Computed values

SrPd4In6 [I-42m], Ag substituting for Pd, 1 in 12 by r2SCAN → substitution energy E_sub 1.03 eV